Simulation summary

gaseous WCl5(thf)⁻, triplet, anion of: pentachloro(tetrahydrofuran)tungsten by ωB97X-D3(BJ) -> net atomic charge of tungsten in the Hirshfeld scheme 0.35 e, lowest Hirshfeld partial charge on any Cl atom -0.33 e, maximum Cl partial atomic charge (Hirshfeld) -0.23 e, HPA charge on the THF ligand 0.12 e, Hirshfeld ρs(W) 1.56, lowest Hirshfeld spin population among the chlorine atoms 0.06
gaseous W(CO)5(PH3)⁻, doublet, in loosely held pieces, anion of: pentacarbonyl(phosphine)tungsten by ωB97X-D3(BJ) -> net atomic charge of tungsten in the Hirshfeld scheme -0.04 e, Hirshfeld ρs(W) 0.27
gaseous WCl5(NEt2), name: pentachloro(diethylamido)tungsten by ωB97X-D3(BJ) -> net atomic charge of tungsten in the Hirshfeld scheme 0.58 e, lowest Hirshfeld partial charge on any Cl atom -0.18 e, maximum Cl partial atomic charge (Hirshfeld) -0.12 e, stockholder (Hirshfeld) charge of the diethylamido ligand 0.11 e